Simulation summary

DFT-HSE06 gives an O vacancy near the interface of amorphous La2O3 on amorphous SiO2 (2.9 Å into the amorphous La2O3 from interface 2, at a site bonded to 4 La) (remark: one site in one model; the glass itself may hold the carrier; includes a wider rearrangement of the stack; the carrier is trapped on other atoms nearby; not converged with the cell's size; a lower structure may be missing; this method missed its lab check; includes rebonding) a vertical level above valence band of amorphous La2O3 (charge +1 to +2) of 2.72 eV, a relaxation energy after the vertical transition (charge +1 to +2) of 1.13 eV and a mass-weighted displacement ΔQ between the charge states (+2/+1) of 4.5 amu^½ Å.